compound  symmetry  system  method  remark  carbon-13 contact hyperfine coupling [MHz]  ¹³C anisotropic hyperfine parameter b (A∥ = a + 2b) [MHz]
3C-SiC  F-43m  Ni-for-Si substitution, 3C polytype, charge +1, spin 1/2, about C3v symmetry, nucleus: C with 4 Si at 1.88 to 1.89 Å, 4.72 Å from the atom with the most spin, mean of 3 alike  r²SCAN on HSE06 geometries  in a test radical the isotropic part was over 25% off the all-electron value  10.8  2.84
C  Fd-3m  Sb on C's site, charge 0, spin 1/2, about C3v symmetry, nucleus: C with 4 C at 1.54 Å, 4.65 Å from the atom with the most spin, mean of 3 alike  r²SCAN on HSE06 geometries  the cell is far too small for this state; in a test radical the isotropic part was over 25% off the all-electron value  36.1  0.23